Q: What does r²SCAN+D3(BJ) give for orthorhombic Li3BrI2 (No. 44)?
A: The theoretical energy gap is 4.9 eV.

Task: estimate the PET-OMat-S (machine-learned potential) result for trigonal In3Rh2 (No. 164).
Answer: ΔH_f -0.4 eV atom⁻¹

Q: What does HSE06+D3(BJ) give for monoclinic Ga5InTe3Se3 (No. 8)?
A: The bulk elastic modulus is 31 GPa.

Q: What does GLLB-SC give for monoclinic barium sulfite (BaSO3) (No. 11) (in the BaSeO3 lattice)?
A: The theoretical energy gap is 7.4 eV.